Computed values

Crystal & Case & Theory & Remark & E$_{ads}$ of the molecule (negative = bound) [eV] \\
\hline
amorphous SiO$_2$ with 4.1 OH per 100 Å² of surface & Mo(CO)6 adsorbed on a full inhibitor layer of bis(dimethylamino)dimethylsilane (bound by SiMe2(NMe2)2 + H* → SiC4H12N* + C2H7N; 2.1 per nm²), less one molecule per cell,, 1.45 nm² cell & optB88-vdW//r2SCAN+rVV10 & not checked against measurements; one patch of a glass that a learned potential made; the reference layer relaxed to a lower form; the slab has a lower form & -0.81 \\
bare (110) face of tungsten & H2O adsorbed on a full inhibitor layer of butanal (bound by butanal → C4H7O* + ½ H2; 4.0 per nm²), 1.48 nm² cell & optB88-vdW//r2SCAN+rVV10 & r2SCAN+rVV10 missed its lab check on layers' densities and losses & -0.64 \\
amorphous Si$_3$N$_4$ with 4.3×10¹⁴ cm⁻² NH$_2$ and 4.3×10¹⁴ cm⁻² NH & dicarbonyl(cyclopentadienyl)(ethyl)ruthenium adsorbed on a full inhibitor layer of acetic acid (bound by AcOH + NH2* → C2H3O2* + NH3; 4.3 per nm²), 1.16 nm² cell & optB88-vdW//r2SCAN+rVV10 & not checked against measurements; one patch of a glass that a learned potential made; the slab has a lower form & -1.03 \\
amorphous Al2O3 with 7.2 OH per nm² & bis(ethylcyclopentadienyl)ruthenium adsorbed on a full inhibitor layer of bis(dimethylamino)dimethylsilane (bound by SiMe2(NMe2)2 + H* → SiC4H12N* + C2H7N; 1.8 per nm²), 1.11 nm² cell & ωB97M-V//r2SCAN+rVV10 & not checked against measurements; one patch of a glass that a learned potential made; the slab has a lower form & -0.81 \\
bare (0001) face of ruthenium & methoxo(methyl)bis(methylcyclopentadienyl)hafnium adsorbed on a full inhibitor layer of aniline (bound by aniline → C6H6N* + ½ H2; 1.9 per nm²), less one molecule per cell,, 1.57 nm² cell & optB88-vdW//r2SCAN+rVV10 & not checked against measurements & -1.38 \\
bare TiN(100) & MoOCl4 adsorbed on a full inhibitor layer of pyridine (bound by pyridine → C5H4N* + ½ H2; 4.5 per nm²), less one molecule per cell,, 1.78 nm² cell & optB88-vdW//r2SCAN+rVV10 & not checked against measurements & -2.81 \\
amorphous HfO$_2$ with 6.7 OH per 100 Å² of surface & bis(cyclopentadienyl)dimethylhafnium adsorbed on a full inhibitor layer of trimethoxy(propyl)silane (bound by Si(nPr)(OMe)3 + H* → SiC5H13O2* + CH4O; 2.5 per nm²), 1.19 nm² cell & rev-vdW-DF2//r2SCAN+rVV10 & not checked against measurements; one patch of a glass that a learned potential made & -0.60 \\
bare (110) face of copper & H2 adsorbed, 1.08 nm² cell & r2SCAN+rVV10 & - & -0.17 \\
wurtzite CoO(0001) with 5.7 bridging OH per nm² (a model of cobalt's native oxide) & H2O adsorbed on a full inhibitor layer of aniline (bound by aniline + OH* → C6H6N* + H2O; 3.6 per nm²), 1.40 nm² cell & HSE06-D3(BJ)//r2SCAN+rVV10 & r2SCAN+rVV10 missed its lab check on layers' densities and losses; includes a rearrangement of the surface & -0.90 \\
bare Mo(110) & Mo(CO)6 adsorbed on a full inhibitor layer of butylamine (bound by BuNH2 → C4H10N* + ½ H2; 5.9 per nm²), less one molecule per cell,, 1.54 nm² cell & optB88-vdW//r2SCAN+rVV10 & not checked against measurements; it binds more strongly between the inhibitors; its electronic state is in doubt & -0.66 \\